{"formula": "GeO4Ti", "sg": "Cmmm, orthorhombic", "xc": "HSE06", "remark": "doubtful: it includes the strain energy of another functional's geometry", "relative energy vs. the I-4m2 polymorph [meV/atom]": -26.96}